Computed values

a-InGaZnO4 (cooling rate 3 K/ps), Ga atom (bonded to 5 O; to 4 O without the defect; 2.37 Å from the defect) at interstitial H (charge -1; as a hydroxyl; nearest metals Ga at 2.4 Å, In at 2.7 Å, Ga at 2.7 Å, In at 2.9 Å and Ga at 3.2 Å) / r2SCAN meta-GGA (remark: not checked against measurements; a learned potential made the glass; it may ionize in a larger cell; metals trap two of the electrons, and in HSE06 such forms are almost never as stable as charge +1; without the cell's charged background, about 0.2 eV higher per unit of positive charge; with the core hole its sign may differ) / initial-state Ga 1s binding-energy shift (relative to its element's mean in the defect-free film): 0.18 eV / initial-state Ga 1s binding-energy shift (relative to the same atom without the defect): 0.20 eV